Calculated properties

[PBEsol at r2SCAN's lattice] zinc(II) oxide, Ag replacing Zn adjacent to Li in an interstitial position, charge +1, Cs symmetry: mean Li–O distance (defect Li to 2 O neighbours) = 1.840 Å